* orthorhombic K2NbO6Sb (Pmm2): r2SCAN meta-GGA (remark: doubtful) calculated band gap 1.2 eV
* Si5GeN8 (Pm): DFT (PBE) length of lattice vector a 7.721 angstrom, lattice parameter b 2.956 angstrom, cell parameter along the c axis 7.745 angstrom, density 3.518 g/cm^3, mean nearest-neighbour (NN) spacing 1.750 angstrom, β (conventional cell) 119.8 deg
* orthorhombic Cd2MgS5Sn2 (Imm2), biaxial ε∥ = +1.6%, (010) plane: PET-OMat-S (machine-learned potential) ΔE vs. the undeformed cell 4.220 meV atom⁻¹, average in-plane stress (tensile positive) 1.845 GPa
* orthorhombic FeNiPdPt (Pmmm), -4.5% equibiaxial strain in (010), other strain components zero: DFT (PBEsol) net spin moment 1.1 Bohr magnetons per atom
* GeSb2Se4, sheet: rev-vdW-DF2 (remark: doubtful) E_vac − E_CBM 5.7 eV
* EuGe2 (P6/mmm): DFT-LDA (remark: doubtful) density of states within about 0.2 eV of the Fermi energy 0.764 states/eV per atom, degree of spin polarisation around EF 47.76 %
* orthorhombic O4SnTe (Cmmm): MACE-MPA-0+D3(BJ) (machine-learned potential) polycrystalline shear modulus in the Voigt-Reuss-Hill approximation 57.45 GPa, isotropic Young's modulus in the Voigt–Reuss–Hill (VRH) scheme 155.3 GPa, Poisson's ratio νH in the Hill approximation 0.352, polycrystalline longitudinal sound velocity 6.296 km/s, aggregate shear-wave velocity VS 3.011 km/s, Debye temperature from elastic wave velocities 422.8 K
* Li2TlIn (F-43m): MS2 (remark: doubtful: it includes the strain energy of another functional's geometry) ΔHf -0.3 eV per atom